DFT results

According to HSE06 ΔSCF on r²SCAN geometries, a Zn atom (neighbours O at 1.95, 2.03 and 2.09 Å; H at 1.53 Å; nearest metal Zn at 2.96 Å; 1.53 Å from the defect) at an O vacancy holding one H (charge -1; as H on metal; the missing O was bonded to 2 In and 1 Zn; nearest metals In at 1.6 Å, In at 1.8 Å, Zn at 2.2 Å, Zn at 2.6 Å and In at 3.4 Å) in amorphous InGaZnO4 of low density (5.24 g/cm³) (remark: not checked against measurements; a learned potential made the glass; metals trap two of the electrons, and in HSE06 such forms are almost never as stable as charge +1; without the cell's charged background, about 0.2 eV higher per unit of positive charge) has a core-level Zn 2p binding-energy shift (relative to its element's mean in the defect-free film) of 0.12 eV.